According to LAK ΔSCF on r²SCAN geometries, an O atom (of a hydroxyl; neighbours In at 2.05 Å (which has 6 O), In at 2.12 Å (6 O); H at 0.978 Å; 0.98 Å from the defect) at interstitial H (charge +1; as a hydroxyl; nearest metals Ga at 2.3 Å, In at 2.5 Å, Zn at 2.5 Å, In at 2.8 Å and In at 3.4 Å) in amorphous InGaZnO4 (remark: a learned potential made the glass; includes a lasting rearrangement of the glass; without the cell's charged background, about 0.2 eV higher per unit of positive charge) has an O 1s core-level binding energy shift relative to the O average in the defect-free film of 0.67 eV.
At the HSE06 level, Au on Si's site next to In on Si's site in diamond cubic Si (Fd-3m) (charge 0, spin 1, about C3v symmetry, nucleus: Si with 4 Si at 2.34 to 2.36 Å, 3.93 Å from the atom with the most spin, mean of 6 alike) (remark: the ground state is unsure) shows a ∫(ρ↑ − ρ↓) dV over the atom's Voronoi cell of 0.034 electrons, a s-orbital spin population in the atom's PAW sphere of 0.001 electrons, a spin-up minus spin-down p occupation in the atom's PAW sphere of 0.010 electrons and a d-projected spin magnetization within the atom's PAW sphere of 0.003 electrons.
At the r²SCAN-D4//ωB97X-D3(BJ) level, the gas-phase ion-pair formation e⁻ + NbCl5(NHMe2) → NbCl5⁻ + HNMe2⁺ + e⁻ (remark: not checked against measurements) shows a thermochemical onset at 0 K of 6.12 eV.
According to DD-PBE0 on HSE06 geometries, the zirconium–carbon complex (ZrAl–CAl) in α-aluminum(III) oxide (R-3c) (charge +1, spin 1/2, about C3 symmetry, nucleus: Al with 6 O at 1.77 to 2.21 Å, 3.0 Å from the atom with the most spin, mean of 3 alike) (remark: this charge is never the stable one; the sign means little, as η is near 1) has a ²⁷Al quadrupolar coupling constant of -7.28 MHz.
At the rev-vdW-DF2 level, the band of the Si-O stretch of O bonded to Mo and Si (mixed with the Mo-O stretch of O bonded to Mo and Si; rock of CH3 bonded to C; one mode per cell) at the reacting site after the step O-MoCl4* + AlEt3 → O-MoEtCl3* + AlEt2Cl (earlier: MoCl5 binds at O-H and loses Cl as HCl) on alpha-cristobalite SiO2 (101) surface carrying 4.9 × 10¹⁴ single silanols/cm² (simulation cell of 1.6 nm²) (remark: not checked against measurements; the product may have lower forms) shows an IR intensity per cell with the field normal to the surface of 130 km/mol.
According to rev-vdW-DF2, an ordered monolayer of the phosphonic acid C10H6F17O3P (R-PO(OH)2 → RPO3H* + ½ H2, R = 1H,1H,2H,2H-perfluorodecyl) on clean Ti(0001) single-crystal surface (packing density 2.25 molecules/nm², 1 per supercell) (remark: this kind of calculation missed its lab check; r2SCAN+rVV10's magnetism here may be an artefact; such tilts were far too large; without spin, though the layer may be magnetic) has an angle between the chain axis and the surface normal of 57 °.
According to r²SCAN, chlorine trapped by the boron vacancy in TaB2 (tantalum diboride) (P6/mmm) (Cl in 1-fold B coordination) (remark: the real crystal is probably full of vacancies, unlike this ideal one) has a d_min(Cl-B) of 1.72 Å and a Cl–vacancy distance (vacancy on the nearest ideal B site) of 0.68 Å.
According to r²SCAN, calcium diffusion by exchange with a vacancy in TaC (tantalum(IV) carbide) (Fm-3m) (substituting for Ta, as a complex with a vacant Ta site) (remark: not checked against measurements; a saddle isn't fully relaxed; activation energies built on it missed their lab check) has a barrier to long-range 3D migration of 5.43 eV and a highest saddle-point energy for solute jumps, relative to the most stable solute–vacancy pair of 4.27 eV.
At the HSE06 level, Mg migration by the vacancy mechanism in cubic Y2O3 (Ia-3) (path: the lowest for long-range travel, on Y's site, paired with a vacancy of Y, charge -4) (remark: the pair may not be bound; not checked against measurements) shows a migration energy barrier of 2.47 eV.
According to r²SCAN, an In-vacancy defect close to the Al2O3-on-In0.5Ga0.5As(001) interface (In0.5Ga0.5As termination: As) (8.4 Å into the In0.5Ga0.5As from interface 2, lower As-terminated (001) In0.5Ga0.5As surface against Al2O3, 4 As nearest neighbours) (remark: one site in one model; shallow levels aren't counted; the defect moves or rebonds away from this site; a broken-symmetry spin state) has a thermodynamically stable charge state for EF at the In0.5Ga0.5As valence band maximum of 1 e and a stable defect charge state at EF = EC of In0.5Ga0.5As of -2 e.
According to HSE06-D3//r²SCAN+rVV10, atomic N adsorbed on GaAs(100)-(2×2), ending in As dimers with one H each (coverage of 0.78 nm⁻²) (remark: not checked against measurements; at best metastable, as a reacted form is lower in r2SCAN+rVV10; a bond of the surface opens) has an adsorption energy E_ads (negative = exothermic) of -3.66 eV and a ΔE_ads relative to ½ N2(g) of 1.24 eV.
According to ωB97M-V//ωB97X-D3(BJ), dissociative electron ionisation of an isolated Fe(CO)4(PF3) molecule into Fe(CO)3(PF3)⁺, neutral CO and 2 outgoing electrons (remark: not checked against measurements; far from the other functionals; the double hybrid and the other functionals disagree; a ground state's spin is unsure) has a thermochemical onset at 0 K of 8.50 eV.